{"compound": "NiRuAl2", "space_group": "Fm-3m", "method": "r²SCAN", "shear modulus [GPa]": 101, "Young's modulus [GPa]": 260}